## FeInCl₃ (iron indium chloride) (C2/c)
r²SCAN+U+rVV10 results
max. atomic moment: 3.55 μ_B
net magnetization: 0.00 T
energetic preference for ferromagnetism over the lowest-lying alternative ordering: -56.7 meV per magnetic atom

## TlCu₂InS₄ (thallium copper indium sulfide) (I4̄)
r²SCAN results
cell volume per atom: 21.7 Å³ per atom

## BeCN₂ (Fdd2)
r²SCAN results
formation energy per atom: -0.48 eV per atom

## Li₂HfN₂ (lithium hafnium nitride) (P3̄m1), start: r²SCAN
GW (G₀W₀@r²SCAN) results
computed Eg: 3.16 eV

## Ag₄Fe₂Cr₂O₁₁ (silver iron chromium oxide) (P321)
r²SCAN+rVV10 results
magnetization M: 0.00 μB per atom

## CsCuVSe₃ (cesium copper vanadium selenide) (Cmc2₁)
r²SCAN results
remark: the magnetic order is undecided
magnetization M: 0.17 μB per atom

## SrRu₂O₆ (strontium ruthenium oxide) (Pmn2₁)
r²SCAN results
cell volume per atom: 12.4 Å³ per atom

## MnAs₂ (manganese arsenide) (I4/mcm)
r²SCAN results
magnetization M: 0.00 μB per atom